a shorted capacitor of polar (Pca21) Hf0.5Zr0.5O2 (001) between Mo(110) electrodes (8 cation planes thick, ordered alloy, bcc Mo strained to fit the film, abrupt single-domain model, polarization counted from cubic fluorite, with 1 O removed for each outermost cation at its top interface, polarized toward the top interface) was studied in PBEsol on r2SCAN+rVV10 geometries (remark: not checked against measurements), where its shift of the top interface's electron barrier from the stoichiometric interface's equals -0.82 eV.